Simulation summary

We ran SOGGA on tetragonal Zr2SiGeO8 [I-4m2] and found that its directionally averaged hole effective mass (harmonic mean) is 2.713 m0, its GH is 92.17 GPa, its VRH Young's modulus is 241.8 GPa, its C11 is 379.8 GPa, its C12 is 77.71 GPa and its C13 is 147.1 GPa.